First-principles data

DFT (LDA) run on WMoS2Te2, isolated sheet finished: VBM depth below vacuum = 5.3 eV